According to DFT-HSE06, HgCd3Te4 (Amm2) (remark: doubtful: it includes the strain energy of another functional's geometry) has an enthalpy of mixing ΔH_mix from the P42/mnm end members CdTe and HgTe of 2.047 meV atom⁻¹.